DFT results

| crystal | space group | method | result |
|---|---|---|---|
| Zn₇Cu₂Pt₂ | No. 44 | r²SCAN | mean Bader basin volume (Pt) 20.6 Å³; mean Bader basin volume (Cu) 12.8 Å³; mean Bader basin volume (Zn) 12.5 Å³ |
| C16H24O6 | P-1 | r2SCAN+rVV10 | mean Bader basin volume (C) 8.0 Å³; mean Bader basin volume (H) 6.1 Å³; mean Bader basin volume (O) 15.7 Å³ |
| Zn2AlTe4 | P-42m | r2SCAN+rVV10 | mean Bader basin volume (Zn) 16.8 Å³; mean Bader basin volume (Al) 8.4 Å³; mean Bader basin volume (Te) 41.4 Å³ |
| V5Mn4Co | P4/mmm | r²SCAN | mean Bader basin volume (V) 11.1 Å³; mean Bader basin volume (Mn) 14.7 Å³; mean Bader basin volume (Co) 14.5 Å³ |
| LaPTe | No. 11 | r2SCAN+rVV10 | mean Bader basin volume (La) 21.7 Å³; mean Bader basin volume (P) 24.5 Å³; mean Bader basin volume (Te) 36.0 Å³ |
| Ga₄Cu₂Ba₃ | No. 187 | r²SCAN | mean Bader basin volume (Ba) 29.5 Å³; mean Bader basin volume (Cu) 23.7 Å³; mean Bader basin volume (Ga) 27.7 Å³ |
| Pd₈Nb₂Ta | No. 12 | r²SCAN | mean Bader basin volume (Ta) 13.2 Å³; mean Bader basin volume (Nb) 13.1 Å³; mean Bader basin volume (Pd) 16.4 Å³ |
| SrAu3Be | P4/nmm | r²SCAN | mean Bader basin volume (Sr) 17.8 Å³; mean Bader basin volume (Au) 26.5 Å³; mean Bader basin volume (Be) 2.8 Å³ |
| CeSbTe | P4/nmm | r2SCAN+rVV10 | mean Bader basin volume (Ce) 21.5 Å³; mean Bader basin volume (Sb) 30.7 Å³; mean Bader basin volume (Te) 37.4 Å³ |
| GaInPd₂Sr | No. 129 | r²SCAN | mean Bader basin volume (Sr) 19.0 Å³; mean Bader basin volume (Pd) 24.3 Å³; mean Bader basin volume (In) 22.7 Å³; mean Bader basin volume (Ga) 17.1 Å³ |
| In₂Au₂Ba | No. 62 | r²SCAN | mean Bader basin volume (Ba) 27.2 Å³; mean Bader basin volume (Au) 29.0 Å³; mean Bader basin volume (In) 23.0 Å³ |
| CsB₂F₈ | No. 12 | r²SCAN | mean Bader basin volume (Cs) 35.7 Å³; mean Bader basin volume (B) 1.0 Å³; mean Bader basin volume (F) 16.1 Å³ |